Calculated properties

Formula & Symmetry & System & Method & Remark & Result \\
\hline
amorphous InGaZnO4 (cooled at 270 K/ps) & - & O atom (neighbours Ga at 1.88 Å (which has 5 O), Ga at 1.92 Å (5 O), In at 2.29 Å (6 O); 2.6 Å from the defect) at interstitial H (charge -1; as H on metal; nearest metals Ga at 1.6 Å, Zn at 2.5 Å, Zn at 2.8 Å, Ga at 3.1 Å and Ga at 3.2 Å) & HSE06 ΔSCF on r2SCAN geometries & not checked against measurements; a learned potential made the glass; usually not the lowest form at this charge; without the cell's charged background, about 0.2 eV higher per unit of positive charge & core-level O 1s binding-energy shift (relative to its element's mean in the defect-free film) 0.02 eV \\
alpha-quartz SiO2 & P3221 & vacancy of O next to a vacancy of Si, charge 0, atom: O with 2 Si at 1.59 Å, 2.5 Å from the defect & r2SCAN ΔSCF & such values missed their lab check; the pair came apart as it relaxed & core-level O 1s binding-energy shift (relative to the perfect crystal) -0.22 eV; initial-state part of the O 1s shift (relative to the perfect crystal) -0.28 eV; final-state (screening) part of the O 1s shift (relative to the perfect crystal) 0.06 eV \\